## a-InGaZnO (In:Ga:Zn = 1:4:1), O atom (neighbours Ga at 1.83 Å (which has 4 O), Ga at 1.86 Å (3 O), Zn at 1.86 Å (4 O); 3.09 Å from the defect) at an O vacancy (charge +1; the missing O was bonded to 2 Ga and 1 Zn; nearest metals Zn at 1.8 Å, Ga at 1.8 Å, Ga at 2.3 Å, Zn at 3.5 Å and In at 3.6 Å)
r²SCAN results
remark: not checked against measurements; a learned potential made the glass; this form is never the stable one in HSE06
isotropic ¹⁷O hyperfine constant a_iso: -60.4 MHz
smallest-magnitude principal value of the ¹⁷O hyperfine tensor: -50.1 MHz
principal value of A(¹⁷O) with the second-largest magnitude: -50.3 MHz
largest-magnitude ¹⁷O A-tensor principal component: -80.9 MHz

## amorphous gallium-zinc oxide (1:1 Ga:Zn), O atom (neighbours Ga at 1.85 Å (which has 3 O), Ga at 1.89 Å (4 O), Zn at 1.93 Å (4 O); 3.13 Å from the defect) at an O vacancy (charge +1; the missing O was bonded to 2 Ga and 1 Zn; nearest metals Ga at 1.9 Å, Ga at 1.9 Å, Ga at 3.5 Å, Ga at 3.6 Å and Zn at 3.6 Å)
r²SCAN results
remark: not checked against measurements; a learned potential made the glass; the structure isn't a minimum in HSE06; this form is never the stable one in HSE06
isotropic ¹⁷O hyperfine constant a_iso: -40.8 MHz
smallest-magnitude principal value of the ¹⁷O hyperfine tensor: -28.7 MHz
principal value of A(¹⁷O) with the second-largest magnitude: -29.0 MHz
largest-magnitude ¹⁷O A-tensor principal component: -64.6 MHz

## a-InGaZnO (In:Ga:Zn = 4:2:3), O atom (neighbours Ga at 1.83 Å (which has 3 O), In at 2.11 Å (6 O), In at 2.14 Å (4 O); 2.7 Å from the defect) at an O vacancy holding one H (charge 0; as H on metal; the missing O was bonded to 1 In, 1 Ga and 2 Zn; nearest metals In at 1.7 Å, In at 2.2 Å, In at 2.3 Å, Zn at 2.9 Å and Ga at 3.4 Å)
HSE06 on r²SCAN geometries results
remark: not checked against measurements; a learned potential made the glass; this form is never the stable one in HSE06
isotropic ¹⁷O hyperfine constant a_iso: -34.6 MHz
smallest-magnitude principal value of the ¹⁷O hyperfine tensor: -27.1 MHz
principal value of A(¹⁷O) with the second-largest magnitude: -27.3 MHz
largest-magnitude ¹⁷O A-tensor principal component: -49.3 MHz

## amorphous indium-gallium oxide (1:5 In:Ga), O atom (neighbours Ga at 1.87 Å (which has 3 O), Ga at 1.88 Å (5 O), Ga at 1.94 Å (5 O); 3.18 Å from the defect) at an O vacancy (charge +1; the missing O was bonded to 1 In and 3 Ga; nearest metals Ga at 1.9 Å, Ga at 2.2 Å, Ga at 2.3 Å, In at 2.5 Å and Ga at 3.4 Å)
r²SCAN results
remark: not checked against measurements; a learned potential made the glass; this form is never the stable one in HSE06
isotropic ¹⁷O hyperfine constant a_iso: -78.6 MHz
smallest-magnitude principal value of the ¹⁷O hyperfine tensor: -70.4 MHz
principal value of A(¹⁷O) with the second-largest magnitude: -70.8 MHz
largest-magnitude ¹⁷O A-tensor principal component: -94.5 MHz

## amorphous gallium-zinc oxide (5:1 Ga:Zn), O atom (neighbours Ga at 1.82 Å (which has 3 O), Ga at 1.91 Å (5 O), Zn at 1.97 Å (5 O); 2.67 Å from the defect) at an O vacancy holding one H (charge 0; as H on metal; the missing O was bonded to 2 Ga and 1 Zn; nearest metals Ga at 1.7 Å, Ga at 1.8 Å, Zn at 2.4 Å, Ga at 2.9 Å and Ga at 3.1 Å)
LAK on r²SCAN geometries results
remark: not checked against measurements; a learned potential made the glass; this form is never the stable one in HSE06
isotropic ¹⁷O hyperfine constant a_iso: -30.2 MHz
smallest-magnitude principal value of the ¹⁷O hyperfine tensor: -18.0 MHz
principal value of A(¹⁷O) with the second-largest magnitude: -18.4 MHz
largest-magnitude ¹⁷O A-tensor principal component: -54.2 MHz

## a-InGaZnO (In:Ga:Zn = 1:1:4), O atom (neighbours Ga at 1.82 Å (which has 3 O), Ga at 1.89 Å (4 O), Zn at 2.03 Å (5 O); 2.74 Å from the defect) at an O vacancy (charge +1; the missing O was bonded to 1 In, 1 Ga and 1 Zn; nearest metals Ga at 1.7 Å, In at 2.1 Å, Zn at 2.4 Å, In at 3.5 Å and In at 3.5 Å)
r²SCAN results
remark: not checked against measurements; a learned potential made the glass; it may ionize in a larger cell; this form is never the stable one in HSE06
isotropic ¹⁷O hyperfine constant a_iso: -94.0 MHz
smallest-magnitude principal value of the ¹⁷O hyperfine tensor: -84.0 MHz
principal value of A(¹⁷O) with the second-largest magnitude: -84.0 MHz
largest-magnitude ¹⁷O A-tensor principal component: -116 MHz

## am-InGaZnO₄, O atom (neighbours Ga at 1.84 Å (which has 4 O), Zn at 1.87 Å (4 O), Zn at 1.94 Å (5 O); 2.57 Å from the defect) at interstitial H (charge 0; as H on metal; nearest metals Zn at 2.0 Å, Ga at 2.5 Å, Zn at 2.6 Å, Ga at 2.8 Å and Ga at 3.2 Å)
LAK on r²SCAN geometries results
remark: a learned potential made the glass; the structure isn't a minimum in HSE06; this form is never the stable one in HSE06
isotropic ¹⁷O hyperfine constant a_iso: -19.8 MHz
smallest-magnitude principal value of the ¹⁷O hyperfine tensor: -10.1 MHz
principal value of A(¹⁷O) with the second-largest magnitude: -10.3 MHz
largest-magnitude ¹⁷O A-tensor principal component: -39.0 MHz

## a-InGaZnO (In:Ga:Zn = 2:1:3), O atom (neighbours Zn at 1.88 Å (which has 4 O), Zn at 1.93 Å (3 O), In at 2.13 Å (6 O); 2.49 Å from the defect) at interstitial H (charge 0; as H on metal; nearest metals Zn at 1.6 Å, Zn at 1.7 Å, Zn at 1.9 Å, Zn at 3.2 Å and Zn at 3.2 Å)
r²SCAN results
remark: a learned potential made the glass; the structure isn't a minimum in HSE06; this form is never the stable one in HSE06
isotropic ¹⁷O hyperfine constant a_iso: -26.2 MHz
smallest-magnitude principal value of the ¹⁷O hyperfine tensor: -10.0 MHz
principal value of A(¹⁷O) with the second-largest magnitude: -10.4 MHz
largest-magnitude ¹⁷O A-tensor principal component: -58.1 MHz